First-principles data

With AM05, we obtain for BeMn3Te4 [P3m1] (remark: not the ground state) a net magnetic moment μ of 1.9 μ_B/atom. With r2SCAN+rVV10, we obtain for ZrTiNi2Ge2 [R3m] a mean atomic volume of 16 Å³/atom. With SevenNet-0 (machine-learned potential), we obtain for Sr2MnO3 [Immm] a mean atomic volume of 16 Å³/atom. With r²SCAN, we obtain for Sn2AuNi2 [P3m1] (external pressure of 9 GPa) (remark: without LO-TO splitting) a highest optical phonon frequency at Γ of 266 cm-1.